Calculated properties

rhombohedral Sc4Ag2PdAl (R-3m)
functional: DFT-PBEsol
theoretical band gap Eg: 0.00 eV

orthorhombic Ca3VN3 (Cmcm)
functional: evGW0@r2SCAN
theoretical band gap Eg: 1.41 eV

trigonal CsKTeF6 (P312)
functional: DFT-HSE06
theoretical band gap Eg: 5.37 eV

tetragonal YLu5Ru4Ni2 (I4/mmm), at p = 3 GPa
functional: r2SCAN+SOC
theoretical band gap Eg: 0.00 eV

trigonal Hf3MoS5Te3 (P3m1)
functional: HSEsol
theoretical band gap Eg: 0.00 eV

orthorhombic Mg2Zn3Se5 (Imm2), at the lattice parameters of Mg2Zn3S5
functional: DFT-HSE06
theoretical band gap Eg: 3.47 eV

tetragonal Mg2SnSiN4 (I-42m), uniaxially strained by +1% along [001]
functional: DFT-HSE06
theoretical band gap Eg: 2.71 eV

monoclinic C18H8N4O2 (P21/c), at p = 2 GPa
functional: DSH
theoretical band gap Eg: 2.71 eV